formula  symmetry  system  experiment  theory  remark  result
vanadium monotelluride (VTe)  Cmcm, no. 63  under uniaxial strain of +1.2% in the [100] direction  -  DFT (r2SCAN)  -  largest single-site spin moment (m_max) 2.270 μB
FeV2InN (iron vanadium indium nitride)  P4/mmm, no. 123  moments aligned in the same direction  -  DFT-PBEsol  -  largest single-site spin moment (m_max) 1.623 μB; electronic density of states near the Fermi level (within about 0.4 eV) 0.978 states/eV per atom; spin polarization ratio near the Fermi energy -16.22 %
chromium(II) telluride (CrTe)  I-4m2, no. 119  -  CrTe (NiAs type, P63/mmc): ordered moment 2.45 μB (for Cr)  hybrid DFT (HSE06)  not the ground state  largest single-site spin moment (m_max) 3.838 μB
Ba3FeSn2O9 (barium iron tin oxide)  P-3m1, no. 164  -  -  hybrid DFT (HSE06)  -  largest single-site spin moment (m_max) 3.827 μB
KWOsO6 (potassium tungsten osmium oxide)  P312, no. 149  -  -  TM  -  largest single-site spin moment (m_max) 2.058 μB; optical transition energy (median) 5.218 eV
Au1 Ce2 Cu1 O2 S2  P2_1/m, no. 11  -  -  optPBE-vdW  -  largest single-site spin moment (m_max) 0.573 μB
BaCrF6 (barium chromium fluoride)  Fm-3m, no. 225  in the SrCrF6 lattice  -  DFT (r2SCAN)  -  largest single-site spin moment (m_max) 1.738 μB
Mn2CoInN (manganese cobalt indium nitride)  P4/mmm, no. 123  -  -  hybrid DFT (HSE06)  -  largest single-site spin moment (m_max) 3.394 μB
Cu6Fe2SnS8 (copper iron tin sulfide)  P-4m2, no. 115  -  -  hybrid DFT (HSE06)  not the ground state  largest single-site spin moment (m_max) 3.566 μB
Cr1 F2 Sn2 Te2  P-4m2, no. 115  -  -  hybrid DFT (HSE06)  not the ground state  largest single-site spin moment (m_max) 3.885 μB
Cu2NiO2 (copper nickel oxide)  C2/c, no. 15  two-up, two-down spin sequence  -  r2SCANh  -  largest single-site spin moment (m_max) 1.618 μB
Na2TiFCl4  P4/mmm  -  -  DFT (r2SCAN)  -  largest single-site spin moment (m_max) 0.871 μB
Ba2MnO3  P-3m1  at 4 GPa  -  SCAN  -  largest single-site spin moment (m_max) 4.529 μB
Mo1 O5 P1  C2/c, no. 15  under an applied pressure of 8 GPa  -  DFT-PBEsol  -  largest single-site spin moment (m_max) 0.792 μB
Ba2 Gd1 O6 Sb1  P4/mmm, no. 123  P4/mmm atomic arrangement with 67% mixed pairs  -  PBEsol+SOC  -  largest single-site spin moment (m_max) 6.703 μB; maximum on-site orbital magnetic moment (absolute value) 0.012 μB
AgKMnTe2 (silver potassium manganese telluride)  I-4m2, no. 119  -  -  GAM  -  largest single-site spin moment (m_max) 4.209 μB